Simulation summary

Crystal & Symmetry & System & Method & Remark & Result \\
\hline
Ga3P2As & C2/m, #12 & (100) surface plane, 11.8 Å thick & HSE06 & - & CBM depth below vacuum 3.8 eV \\
RhCoNiAl3 & P3m1, #156 & - & MACE-MPA-0 (machine-learned potential) & - & Hill shear modulus 77.73 GPa; Young's modulus E in the Hill approximation 204.2 GPa; elastic stiffness constant C11 308.1 GPa; elastic stiffness constant C12 127.0 GPa; elastic stiffness constant C13 107.2 GPa; elastic stiffness constant C33 341.5 GPa \\
m-hafnium oxide & - & In at the Hf position (In_Hf), substitution level 1/8 & PBEsol & doubtful & total spin moment per cell 0.301 μ_B; highest spin moment of any atom 0.050 μ_B \\
In3Al2N2P3 & R3m, #160 & - & PET-OMat-S (machine-learned potential) & - & heat of formation -0.3 eV atom⁻¹ \\
Pt7Pd2 & P-31m, #162 & - & PBEsol & - & average volume per atom 15 A^3/atom \\
MgZn5S3Se3 & Cm & - & r²SCAN50 & - & calculated largest energy gap near the Fermi level 5.520 eV; calculated E_gap (HOMO-LUMO) 5.520 eV \\
PtPd8Zn2 & C2/m & - & SevenNet-0 (machine-learned potential) & without LO-TO splitting & maximum zone-center phonon frequency (no LO-TO splitting) 168 cm⁻¹ \\
Zr3Co2Ag & P4/mmm, #123 & - & PBEsol & - & average volume per atom 17 A^3/atom \\
Li7NbO6 & R3 & neutral Nb interstitial, 28-atom cell & PBEsol & - & total spin moment per cell 1 μ_B; highest spin moment of any atom 0.373 μ_B \\
NbV6Mo2 & - & (001) film, film thickness ~9 Å, plane indexed on the ordered lattice, Cr replacing the outermost V atoms & PBEsol & - & workfunction 4.0 eV \\
ZrInSeS & R3m, #160 & - & r2SCAN & - & unit-cell edge length a 3.658 angstrom; lattice constant c 25.52 angstrom; density 5.342 g/cm3; mean nearest-neighbor separation 2.793 angstrom; minimum distance between any two atoms 2.588 angstrom \\
ordered WS1.5Se0.5 & P3m1, #156 & - & rev-vdW-DF2 & - & calculated largest energy gap near the Fermi level 0.903 eV; calculated E_gap (HOMO-LUMO) 0.903 eV \\
BaNiGa2 & R-3m, #166 & (11-20) surface plane, 10.4 Å thick & r²SCAN+SOC & - & workfunction 3.0 eV \\
CaZr5N6 & - & (010) film, approx. thickness: 15 Å, orientation: {110} (parent cubic basis), substitution: C for outermost N & r2SCAN & - & average DOS within approximately ±0.2 eV of the Fermi level 0.349 states/eV per atom \\
NbW2S3Se3 & P3m1, #156 & Sb at the Nb position (Sb_Nb), substitution level 1/4 & HSE06+D3(BJ) & - & average DOS within approximately ±0.4 eV of the Fermi level 0.099 states/eV per atom \\
CoPd3Se6 & R-3, #148 & Fe at the Pd position (Fe_Pd) (8-fold site), substitution level 1/12 & r2SCAN & - & unit-cell edge length a 6.365 angstrom; lattice constant c 16.76 angstrom; average distance from the dopant site to its 8 nearest neighbors 2.649 angstrom; change in average atomic volume -0.628 % \\
MgCd2Zn2O5 & I-4m2 & Hg substituting for Zn, 1 in 10 & vdW-DF3-opt2 & - & calculated largest energy gap near the Fermi level 0.221 eV; calculated E_gap (HOMO-LUMO) 0.221 eV \\
Fe7Ni & R-3m, #166 & neutral vacancy on the Fe sublattice (V_Fe) (site 3 of 4), 32-atom simulation cell & r2SCAN & - & average outward breathing displacement of the defect's nearest neighbours -0.066 angstrom; maximum atomic displacement in the host lattice 0.129 angstrom \\
LaHfGe3 & P63/mmc, #194 & - & HSE06 & - & calculated bandgap energy 0.0 eV \\
Ag2Nb3Se6Te & Amm2, #38 & (010) surface plane, 15.2 Å thick & optB88-vdW & - & workfunction 4.5 eV \\
TiCu2Al & P63/mmc, #194 & (10-10) surface plane, 3.5 Å thick & LDA & - & average DOS within approximately ±0.2 eV of the Fermi level 1.177 states/eV per atom \\
MnFe6CoB4 & Cmm2, #35 & neutral antisite Co on the Fe sublattice (Co_Fe) (next to 4 B, 1 Co, 7 Fe and 3 Mn), 36-atom simulation cell & PBEsol & - & average DOS within approximately ±0.4 eV of the Fermi level 0.927 states/eV per atom; spin polarisation of the electronic states near the Fermi level 1.25 %; total spin moment per cell 33.65 μ_B; highest spin moment of any atom 1.847 μ_B \\
Fe5Al6 & Immm, #71 & (001) surface plane, 17.7 Å thick & optB86b-vdW & - & net magnetic moment μ 0.4 μB/atom \\
Y8Si3PTe4 & R-3m, #166 & - & LDA & - & average DOS within approximately ±0.4 eV of the Fermi level 0.237 states/eV per atom \\